DFT results

1. amorphous InGaZnO4 (cooled at 270 K/ps), Ga atom (bonded to 5 O at 1.90 to 2.02 Å), defect-free, quenched sample 6: r2SCAN with semicore states (remark: such values missed their lab check; a learned potential made the glass) ⁷¹Ga NMR quadrupolar coupling parameter C_Q 20.1 MHz